Computed values

formula  case  theory  deformation energy of the sheet [eV]
one In atom on free-standing pristine monolayer InSe  at the transition state for passing through  r2SCAN+rVV10  4.37
single Pb atom on suspended graphene with a hexavacancy (one C6 ring missing) whose 6 rim atoms are each saturated with one F  saddle-point geometry for through-sheet diffusion  r2SCAN+rVV10  7.44
one Cd atom on free-standing monolayer InSe with one Se vacancy in the upper face  at the transition state for passing through  r2SCAN+rVV10  2.75
isolated Sc atom on free-standing monolayer h-BN with a tetravacancy (one N and its 3 neighbours removed) whose 6 rim sites are occupied by O  saddle-point geometry for through-sheet diffusion  r2SCAN+rVV10  0.41